1. Mo4S5Se3 (#8), -1.2% biaxial strain in the (100) plane: GFN1-xTB (tight binding) (remark: doubtful: it relaxed to a cell whose proportions differ from the given one's by over 8%) mean atomic volume 18 Å³/atom
2. Zr4CoNi3Si4 (#6), on the lattice of Ti4CoNi3Si4: WC electronic DOS in a window of about ±0.4 eV centered on the Fermi energy 0.512 states/eV per atom
3. PbMnI4 (#166), on the lattice of PbCdI4: LDA maximum spin magnetic moment on a single atom 4.761 μ_B
4. Bi2Se3O10 (C2/c), -3.6% biaxial strain in the (001) plane: PET-MAD-S 1.6 (machine-learned potential) strain energy per atom 9.139 meV atom⁻¹, half-trace of the in-plane stress tensor (compression negative) -2.970 GPa
5. ZnNiO2 (R-3m), on the lattice of CdNiO2: PBEsol avg. NN distance rNN 2.203 angstrom, ⟨d⟩ from the Zn site to its 6 NNs 2.233 angstrom
6. In2GaAlN4 (R3m): SevenNet-0+D3(BJ) (machine-learned potential) mean atomic volume 13 Å³/atom
7. Cd2Zn3S4Se (#160), at 1.5 GPa: r²SCAN effective mass of electrons 0.17 m_0
8. MgRuO3 (#148): PBEsol total magnetic moment per atom 0.0 μB/atom